Computed values

Cs2Na2OAt2 (I4/mmm)
functional: r2SCAN
electron effective mass m*: 0.28 m0